Simulation summary

tetragonal ScZr<sub>2</sub>Pd<sub>3</sub> in P4/mmm, #123 by r²SCAN -> spectral width of the indefinite-permittivity range 0.00 eV, average interband contribution to Im(ε) in the 800–2500 nm range 30
Mg8Zn2Al in Immm by r²SCAN -> spectral width of the indefinite-permittivity range 0.00 eV, average interband contribution to Im(ε) in the 800–2500 nm range 61
tetragonal Cr<sub>2</sub>FeNi<sub>9</sub> in P4/mmm, #123 by r²SCAN -> spectral width of the indefinite-permittivity range 0.00 eV, average interband contribution to Im(ε) in the 800–2500 nm range 52
monoclinic Y<sub>3</sub>Ag<sub>4</sub>Al<sub>2</sub> in C2/m, #12 by r²SCAN -> spectral width of the indefinite-permittivity range 0.00 eV, average interband contribution to Im(ε) in the 800–2500 nm range 41
rhombohedral Y<sub>2</sub>PdTe in R-3m, #166 by r²SCAN+rVV10 -> spectral width of the indefinite-permittivity range 0.00 eV, average interband contribution to Im(ε) in the 800–2500 nm range 23
Y3Pd2Sn3 in P-62m by r²SCAN -> spectral width of the indefinite-permittivity range 0.00 eV, average interband contribution to Im(ε) in the 800–2500 nm range 44
tetragonal Nb<sub>6</sub>CrRu in I4/mmm, #139 by r²SCAN -> spectral width of the indefinite-permittivity range 0.00 eV, average interband contribution to Im(ε) in the 800–2500 nm range 49
tetragonal RhPd<sub>5</sub> in P4/mmm, #123 by r²SCAN -> spectral width of the indefinite-permittivity range 0.00 eV, average interband contribution to Im(ε) in the 800–2500 nm range 52
orthorhombic Ca<sub>2</sub>Ni<sub>2</sub>RhGe<sub>2</sub> in Pmma, #51 by r²SCAN -> spectral width of the indefinite-permittivity range 0.00 eV, average interband contribution to Im(ε) in the 800–2500 nm range 39
La2CuZnO6 in R-3 by r²SCAN -> spectral width of the indefinite-permittivity range 0.00 eV, average interband contribution to Im(ε) in the 800–2500 nm range 8.5
YAu2Zn3 in C2/m by r²SCAN -> spectral width of the indefinite-permittivity range 0.00 eV, average interband contribution to Im(ε) in the 800–2500 nm range 50
CaPtCuGa2 in P4/nmm by r²SCAN -> spectral width of the indefinite-permittivity range 0.00 eV, average interband contribution to Im(ε) in the 800–2500 nm range 45